| compound | space group | system | method | remark | result |
|---|---|---|---|---|---|
| Ti2NbAl3 | P-3m1 | (11-20) surface, 6.8 Å film | PBEsol | - | average nearest-neighbour interatomic distance 2.674 angstrom; slab thickness between the outermost nuclei 4.874 angstrom; shortest interatomic distance 2.613 angstrom |
| TiYGe | No. 139 | (100)-oriented surface, 8.0 Å film | HSE06 | doubtful: it includes the strain energy of another functional's geometry | surface energy per unit area 1.68 J/m^2 |